Simulation summary

formula & system & method & remark & ⁶⁷Zn NQCC (C_Q) [MHz] \\
\hline
low-density non-crystalline InGaZnO$_4$ (mass density 5.53 g/cm³) & Zn atom (bonded to 4 O; 3.14 Å from the defect) at an O vacancy holding one H (charge -1; as H on metal; the missing O was bonded to 2 In and 1 Ga; nearest metals In at 1.9 Å, Ga at 1.9 Å, In at 2.1 Å, Zn at 3.9 Å and Zn at 3.9 Å) & HSE06 on r2SCAN geometries & such values missed their lab check; a learned potential made the glass; metals trap two of the electrons, and in HSE06 such forms are almost never as stable as charge +1; the sign means little, as η is near 1 & 22.8 \\